DFT results

Crystal; Symmetry; System; Method; Remark; Result
Al; Fm-3m; cleavage through a sheet of interstitial H in the (111) plane, 29.04 H per nm² or 2 per primitive cell of the plane, neutral cell, cut between atomic planes 2.30 Å apart, with H on the relaxed surface after cleaving; r2SCAN; -; vacuum work function (of the face with H) 3.99 eV
Al(Me-amd)Cl2(ads) → AlCl2(ads) + Me-amd(ads) on Al3Sc(111) (Al/Sc-terminated); -; Me-amd: N,N'-dimethylacetamidinate; harmonic transition-state theory on r2SCAN+rVV10//rev-vdW-DF2; "the same calculation in rev-vdW-DF2 missed its lab check on barriers; a pose with a barely broken bond is lower"; "log10 k_fwd (s⁻¹) at 200 °C 7.8; log10 k_fwd (s⁻¹) at 300 °C 8.6; log10 k_fwd (s⁻¹) at 400 °C 9.1"
gaseous RuF5; -; name: ruthenium pentafluoride; binary-encounter-Bethe (BEB) theory on Hartree-Fock orbitals with an ωB97M-V threshold; "not checked against measurements; its ionization threshold is unsure; Hartree-Fock's electronic state may differ from DFT's"; "15 eV total electron ionisation (EI) cross-section 0.0961 Å²; 20 eV total electron ionisation (EI) cross-section 0.574 Å²; 30 eV total electron ionisation (EI) cross-section 2.91 Å²; 50 eV total electron ionisation (EI) cross-section 5.84 Å²; 70 eV total electron ionisation (EI) cross-section 7.22 Å²; 100 eV total electron ionisation (EI) cross-section 8.02 Å²"
AB-type thermal ALD process for CoSi2 on Si-terminated CoSi2(111) (A = Co(iPr-amd)2, B = SiH3CH3); -; doses: 10 Pa for 2 s then 100 Pa for 10 s, with 5 s purges, iPr-amd: N,N'-diisopropylacetamidinate; a mean-field microkinetic model on RPBE//rev-vdW-DF2 (worse than guessing on published processes); "this model missed its lab check; growth from the precursor alone may be false; the precursor already loosens a ligand as it lands; the model has no sink for the precursor's carbon, so any that stays limits growth; the precursor may be bound too weakly, as this method favours another spin; saturation is unsure, as dense layers rebuild the surface; no growth of CoSi2; that may be false, as this functional puts deposition too far uphill; not yet steady"; "net growth per cycle of cobalt at a deposition temperature of 400 °C 0.00 atoms/nm²; net growth per cycle of silicon at a deposition temperature of 400 °C 0.00 atoms/nm²"